First-principles data

At the DFT-HSE06 level, Ga_Si-Ga_Si in zinc-blende GeSi (an ordered alloy, charge -1, spin 1/2, about C2v symmetry, nucleus: Ge with 2 Si at 2.37 Å and 2 Ga at 2.44 Å, with the most spin) (remark: the cell is far too small for this state; the isotropic part lacks core polarization) shows a ⁷³Ge isotropic HF parameter a of 2.56 MHz and a b(⁷³Ge) (hyperfine tensor with A∥ = a + 2b) of -7.35 MHz.